HSE06 with spin-orbit coupling where it matters, averaged at 300 K, over all directions predicts that BeCdS₂ (space group Pna2₁, #33) has an avg. m_h* at the HSE06 level of 1.02 m₀.
HSE06 with spin-orbit coupling where it matters, averaged at 300 K, over all directions predicts that zinc-blende BeS (space group F-43m) has an avg. m_h* at the HSE06 level of 0.77 m₀.
HSE06 with spin-orbit coupling where it matters, averaged at 300 K, over all directions gives SnMgAg₂Te₄ (space group I-4, #82) (carriers: holes) an avg. m_h* at the HSE06 level of 0.50 m₀.
HSE06 with spin-orbit coupling where it matters, averaged at 300 K, over all directions gives GaInCu₂Te₄ (space group I-4, #82) an avg. m_h* at the HSE06 level of 0.43 m₀.
HSE06 with spin-orbit coupling where it matters, averaged at 300 K, over all directions gives CdAg₂GeTe₂S₂ (space group C2, #5) an avg. m_h* at the HSE06 level of 0.58 m₀.
HSE06 with spin-orbit coupling where it matters, averaged at 300 K, over all directions predicts that SnGa₄Sb₂Te (space group I-42m, #121) has an avg. m_h* at the HSE06 level of 0.31 m₀.
HSE06 with spin-orbit coupling where it matters, averaged at 300 K, over all directions predicts that Al₂InAs₃ (space group Cc, #9) has an avg. m_h* at the HSE06 level of 0.54 m₀.
HSE06 with spin-orbit coupling where it matters, averaged at 300 K, over all directions gives Ag2HgGeTe4 (space group I-4) an avg. m_h* at the HSE06 level of 0.48 m₀.
HSE06 with spin-orbit coupling where it matters, averaged at 300 K, over all directions predicts that MgCd2S3 (space group Cmc21) has an avg. m_h* at the HSE06 level of 1.52 m₀.
HSE06 with spin-orbit coupling where it matters, averaged at 300 K, over all directions predicts that SnBe₂GeP₄ (space group I-4, #82) has an avg. m_h* at the HSE06 level of 0.39 m₀.
HSE06 with spin-orbit coupling where it matters, averaged at 300 K, over all directions gives Dy₂S₃ (space group Pnma, #62) (remark: without spin-orbit coupling) an avg. m_h* at the HSE06 level of 0.69 m₀.
HSE06 with spin-orbit coupling where it matters, averaged at 300 K, over all directions gives sulvanite-type TaCu₃Se₄ an avg. m_h* at the HSE06 level of 0.73 m₀.
HSE06 with spin-orbit coupling where it matters, averaged at 300 K, over all directions gives ZrSrSe₃ (space group Pnma, #62) an avg. m_h* at the HSE06 level of 0.40 m₀.
HSE06 with spin-orbit coupling where it matters, averaged at 300 K, over all directions predicts that ilmenite-type ZnSnO3 (space group R-3) has an avg. m_h* at the HSE06 level of 3.82 m₀.
HSE06 with spin-orbit coupling where it matters, averaged at 300 K, over all directions predicts that SnHgAg₂Te₂Se₂ (space group C2, #5) has an avg. m_h* at the HSE06 level of 0.51 m₀.
HSE06 with spin-orbit coupling where it matters, averaged at 300 K, over all directions predicts that In₂Cu₂Te₃S (space group C2, #5) has an avg. m_h* at the HSE06 level of 0.48 m₀.
HSE06 with spin-orbit coupling where it matters, averaged at 300 K, over all directions gives CdCu₂GeTe₃Se (space group Cm, #8) an avg. m_h* at the HSE06 level of 0.44 m₀.
HSE06 with spin-orbit coupling where it matters, averaged at 300 K, over all directions gives CuSrSeF (space group P4/nmm, #129) an avg. m_h* at the HSE06 level of 0.95 m₀.
HSE06 with spin-orbit coupling where it matters, averaged at 300 K, over all directions gives BeAg₂SiS₄ (space group I-4, #82) an avg. m_h* at the HSE06 level of 1.17 m₀.
HSE06 with spin-orbit coupling where it matters, averaged at 300 K, over all directions predicts that Ga₅As₃Te₃ (space group Pmm2, #25) has an avg. m_h* at the HSE06 level of 0.44 m₀.
HSE06 with spin-orbit coupling where it matters, averaged at 300 K, over all directions predicts that InMg₂CuSe₄ (space group Cm, #8) has an avg. m_h* at the HSE06 level of 0.79 m₀.
HSE06 with spin-orbit coupling where it matters, averaged at 300 K, over all directions predicts that Al₄GaSb₅ (space group Imm2, #44) has an avg. m_h* at the HSE06 level of 0.36 m₀.
HSE06 with spin-orbit coupling where it matters, averaged at 300 K, over all directions gives Al2GeSe (space group I-42d) an avg. m_h* at the HSE06 level of 0.63 m₀.
HSE06 with spin-orbit coupling where it matters, averaged at 300 K, over all directions predicts that Ga₄CdAs₄S (space group R3m, #160) has an avg. m_h* at the HSE06 level of 0.33 m₀.
HSE06 with spin-orbit coupling where it matters, averaged at 300 K, over all directions gives BeZnGe₂N₄ (space group I-4, #82) an avg. m_h* at the HSE06 level of 0.86 m₀.
When PbSe (Fm-3m) is measured, the hole mass is 0.34 m_e (300 K). HSE06 with spin-orbit coupling where it matters, averaged at 300 K, over all directions gives rock-salt PbSe (space group Fm-3m) an avg. m_h* at the HSE06 level of 0.07 m₀.
HSE06 with spin-orbit coupling where it matters, averaged at 300 K, over all directions gives Pt₂BaS₃ (space group P4₁2₁2, #92) an avg. m_h* at the HSE06 level of 1.33 m₀.
HSE06 with spin-orbit coupling where it matters, averaged at 300 K, over all directions predicts that CdSb-type ZnAs has an avg. m_h* at the HSE06 level of 0.32 m₀.
HSE06 with spin-orbit coupling where it matters, averaged at 300 K, over all directions predicts that MgHgSn2P4 (space group I-4) has an avg. m_h* at the HSE06 level of 0.62 m₀.
HSE06 with spin-orbit coupling where it matters, averaged at 300 K, over all directions predicts that Th3AsN3 (space group R3m) has an avg. m_h* at the HSE06 level of 0.63 m₀.
HSE06 with spin-orbit coupling where it matters, averaged at 300 K, over all directions predicts that Cd5TeS4 (space group I-4) (carriers: holes) has an avg. m_h* at the HSE06 level of 1.03 m₀.
HSE06 with spin-orbit coupling where it matters, averaged at 300 K, over all directions gives Ba2ZnN2 (space group I4/mmm) an avg. m_h* at the HSE06 level of 0.83 m₀.